Computed values

Compound  System  Method  Remark  O 1s core ionization energy (relative to the vacuum level of the surface with no adsorbate, calibrated using one experimental peak) [eV]  O 1s binding energy shift relative to the substrate peak [eV]  O 1s CLS in the initial-state approximation, relative to the substrate peak [eV]  Final-state relaxation term in BE(O 1s) − BE(substrate O 1s) [eV]
pristine monoclinic HfO2(001)  O atom (bonded to C, and to Hf of the surface) of intact adsorbed CO2, areal coverage of 0.95 per square nanometer  r2SCAN ΔSCF on r2SCAN+rVV10 geometries  its lab check passed, but had no case like this; the surface is metastable, as it has a lower form  538.04  2.00  0.89  1.11